At the DFT-r2SCAN level, Ti7S12 in P-1 shows a mass density of 3.39 g/cm³, an energy relative to competing phases of -1 meV atom⁻¹, a cohesive energy of 5.17 eV atom⁻¹ and an electronic density of states at the Fermi level N(EF) of 0.44 per eV per atom.
At the DFT-r2SCAN level, magnesium boron nitride in P4/mmm, No. 123 shows a mass density of 2.80 g/cm³, an energy relative to competing phases of 65 meV atom⁻¹ and a cohesive energy of 4.66 eV atom⁻¹. Experiment gives Mg3BN3 (tetragonal, high-pressure phase) a density of 2.8 g/cm³ (calculated from lattice parameters).
At the DFT-r2SCAN level, Sc3Pb in I4/mmm, No. 139 shows a mass density of 6.00 g/cm³, an energy relative to competing phases of 44 meV atom⁻¹, a cohesive energy of 4.08 eV atom⁻¹ and an electronic density of states at the Fermi level N(EF) of 0.39 per eV per atom.
According to DFT-r2SCAN, Chevrel phase LiMo6Se8 in R-3 has a mass density of 6.43 g/cm³, an energy relative to competing phases of 25 meV atom⁻¹, a cohesive energy of 4.40 eV atom⁻¹ and an electronic density of states at the Fermi level N(EF) of 0.59 per eV per atom.
At the DFT-r2SCAN level, Pd4CuSb in Cmmm shows a mass density of 11.03 g/cm³, an energy relative to competing phases of 30 meV atom⁻¹, a cohesive energy of 4.10 eV atom⁻¹ and an electronic density of states at the Fermi level N(EF) of 0.41 per eV per atom.
According to revTPSS, La5Sb3 in P63/mcm has a mass density of 6.78 g/cm³ and an electronic density of states at the Fermi level N(EF) of 1.12 per eV per atom.
According to DFT-r2SCAN, Y3Sb2Se in Immm, No. 71 has a mass density of 5.83 g/cm³, an energy relative to competing phases of -3 meV atom⁻¹, a cohesive energy of 4.95 eV atom⁻¹ and an electronic density of states at the Fermi level N(EF) of 0.29 per eV per atom.
At the DFT-r2SCAN level, Rb2NbF6 in P-3m1, No. 164 shows a mass density of 4.15 g/cm³, an energy relative to competing phases of -4 meV atom⁻¹ and a cohesive energy of 4.73 eV atom⁻¹.
According to DFT-r2SCAN, BiAsS3 in Pna21, No. 33 has a mass density of 4.81 g/cm³, an energy relative to competing phases of 43 meV atom⁻¹ and a cohesive energy of 3.04 eV atom⁻¹.
At the DFT-r2SCAN level, BaMg5Cu2 in Immm, No. 71 shows a mass density of 3.36 g/cm³, an energy relative to competing phases of 50 meV atom⁻¹ and an electronic density of states at the Fermi level N(EF) of 0.68 per eV per atom.
At the r2SCAN+rVV10 level, La3AlO6 in Cmc21, No. 36 shows a mass density of 5.82 g/cm³, an energy relative to competing phases of 44 meV atom⁻¹ and a cohesive energy of 7.03 eV atom⁻¹.
According to DFT-r2SCAN, ordered GeSe0.75S0.25 in Pmn21, No. 31 has a mass density of 5.04 g/cm³, an energy relative to competing phases of 92 meV atom⁻¹ and a cohesive energy of 3.41 eV atom⁻¹.
According to DFT-r2SCAN, TiTa5 in P21/m, No. 11 has a mass density of 14.75 g/cm³, an energy relative to competing phases of 44 meV atom⁻¹, a cohesive energy of 7.37 eV atom⁻¹ and an electronic density of states at the Fermi level N(EF) of 1.41 per eV per atom.
At the DFT-r2SCAN level, Li2BaTe2 in P-3m1, No. 164 shows a mass density of 4.27 g/cm³, an energy relative to competing phases of 18 meV atom⁻¹ and a cohesive energy of 3.49 eV atom⁻¹.
According to DFT-PBEsol, iron diboride in Pnma, No. 62 has a mass density of 6.10 g/cm³ and an energy relative to competing phases of -68 meV atom⁻¹.
At the r2SCAN+U level, LaCoB5O10 in P21/c, No. 14 shows a mass density of 4.29 g/cm³ and an energy relative to competing phases of -7 meV atom⁻¹.
According to r2SCAN+rVV10, ordered CdTe0.25Se0.75 in Pmm2, No. 25 has a mass density of 5.66 g/cm³, an energy relative to competing phases of 8 meV atom⁻¹ and a cohesive energy of 2.64 eV atom⁻¹.
According to DFT-r2SCAN, LiNbN2 in Pnma, No. 62 has a mass density of 4.50 g/cm³, an energy relative to competing phases of -47 meV atom⁻¹ and a cohesive energy of 5.54 eV atom⁻¹.
At the DFT-r2SCAN level, Hg3OCl4 in P213 shows a mass density of 6.24 g/cm³, an energy relative to competing phases of -8 meV atom⁻¹ and a cohesive energy of 1.89 eV atom⁻¹.
According to DFT-r2SCAN, Hf2V3Co in P63/mmc, No. 194 has a mass density of 10.19 g/cm³, an energy relative to competing phases of 14 meV atom⁻¹, a cohesive energy of 5.38 eV atom⁻¹ and an electronic density of states at the Fermi level N(EF) of 0.72 per eV per atom.
According to DFT-PBEsol, NiGa7Al8Sb16 in P1, No. 1 has a mass density of 4.94 g/cm³, an energy relative to competing phases of 74 meV atom⁻¹ and an electronic density of states at the Fermi level N(EF) of 0.31 per eV per atom.
At the r2SCAN+rVV10 level, ordered GeTe0.5Se0.5 in R-3m, No. 166 shows a mass density of 6.08 g/cm³, an energy relative to competing phases of 74 meV atom⁻¹ and a cohesive energy of 3.41 eV atom⁻¹.
At the DFT-r2SCAN level, HfIrCu in Cmcm shows a mass density of 15.02 g/cm³, an energy relative to competing phases of 28 meV atom⁻¹, a cohesive energy of 6.49 eV atom⁻¹ and an electronic density of states at the Fermi level N(EF) of 0.58 per eV per atom.
At the DFT-r2SCAN level, NpGaGe2 in P4/mmm, No. 123 shows a mass density of 9.74 g/cm³, an energy relative to competing phases of 19 meV atom⁻¹, a cohesive energy of 4.14 eV atom⁻¹ and an electronic density of states at the Fermi level N(EF) of 0.65 per eV per atom.
According to DFT-r2SCAN, SmCoGa4 in Cmcm has a mass density of 7.89 g/cm³, an energy relative to competing phases of 12 meV atom⁻¹ and an electronic density of states at the Fermi level N(EF) of 0.32 per eV per atom.
At the r2SCAN+U level, Sr8Y3Cu8CrNb4O32 in Cm, No. 8 shows a mass density of 5.81 g/cm³.
At the DFT-r2SCAN level, Ni15PdAl4 in P4/mmm, No. 123 shows a mass density of 8.17 g/cm³, an energy relative to competing phases of 39 meV atom⁻¹, a cohesive energy of 4.73 eV atom⁻¹ and an electronic density of states at the Fermi level N(EF) of 0.63 per eV per atom.
At the DFT-r2SCAN level, Hf in Im-3m shows a mass density of 13.38 g/cm³, an energy relative to competing phases of 208 meV atom⁻¹, a cohesive energy of 6.15 eV atom⁻¹ and an electronic density of states at the Fermi level N(EF) of 1.79 per eV per atom. When it is measured, the density is 12.61 g/cm³ (bcc, 2273 K). When Hf (P63/mmc) is measured, the cohesive energy is 6.35 eV per atom (sublimation energy).
At the DFT-r2SCAN level, Sr5Al6 in P-6m2 shows a mass density of 3.13 g/cm³, an energy relative to competing phases of 21 meV atom⁻¹, a cohesive energy of 3.03 eV atom⁻¹ and an electronic density of states at the Fermi level N(EF) of 0.59 per eV per atom.
At the r2SCAN+rVV10 level, Sc4In2N in Cmmm shows a mass density of 5.27 g/cm³, a cohesive energy of 4.88 eV atom⁻¹ and an electronic density of states at the Fermi level N(EF) of 0.575 per eV per atom.
At the DFT-r2SCAN level, Ge64F in P-43m (no spin) shows a mass density of 5.28 g/cm³, a cohesive energy of 3.86 eV atom⁻¹ and an electronic density of states at the Fermi level N(EF) of 0.077 per eV per atom.
According to r2SCAN+rVV10, antiperovskite Ca3SnO in Pm-3m (no spin) has a mass density of 3.83 g/cm³ and a cohesive energy of 4.44 eV atom⁻¹.